DFT results

crystal	symmetry	case	theory	remark	result
aqueous half-reaction [RuO2F2(H2O)] + H2O + 2 e⁻ ⇌ [RuF2(OH)4]²⁻	-	-	ωB97M-V/SMD//B3LYP-D4 with no outer waters and a literature proton hydration energy	this method missed its lab check; the method's mean absolute error on like measurements is 0.49 V	standard reduction potential vs. SHE 1.20 V
bixbyite In2O3	Ia-3	interstitial Fe, charge +3, 5 unpaired electrons, no free-carrier scattering, 1e20 defects/cm³	r2SCAN + T-matrix and Boltzmann transport	this method missed its lab check on dopants that give free carriers; the defect's scattering is probably a little low; leaves out scattering by the defect's spin or reorientation	200 K lattice thermal conductivity 8.73 W/m·K; 400 K lattice thermal conductivity 5.58 W/m·K; 600 K lattice thermal conductivity 4.32 W/m·K
bare Cu(111) surface	-	reaction MoCl5 → MoCl4* + Cl* at a full inhibitor layer of butylphosphonic acid (bound by BuPO3H2 → PC4H10O3* + ½ H2; 5.4 per nm²), 1.48 nm² slab cell, gas phase at 10 Pa	transition-state theory on optB88-vdW//r2SCAN+rVV10	not checked against measurements; a higher saddle may lie on the way; a lower path may exist; from a constrained structure, not a true saddle; the adsorbed precursor is ionized, so this holds only at about one per cell; the inhibitors move aside, over an unknown barrier; the product can fall back, so it assumes a further step that takes 1 s; the top may be a constrained point on the way into the layer; with estimated vibrations	log10 of the site-normalized net reaction rate in s⁻¹ at 250 °C, with competing channels neglected -27.6; log10 of the site-normalized net reaction rate in s⁻¹ at 400 °C, with competing channels neglected -24.5; log10 of the site-normalized net reaction rate in s⁻¹ at 550 °C, with competing channels neglected -22.4
polar orthorhombic (Pca21) HfO₂ with Sc on 12.5% of the cation sites and Ta on 12.5% of the cation sites	-	fully relaxed, single Hf₂₄Sc₄Ta₄O₆₄ SQS	r2SCAN	-	⟨ε^S⟩, static relative permittivity 22.9; κ along the long axis a (static, fixed strain) 20.3; b-axis static k value at fixed strain 25.0; clamped static relative permittivity along the polar axis c 23.5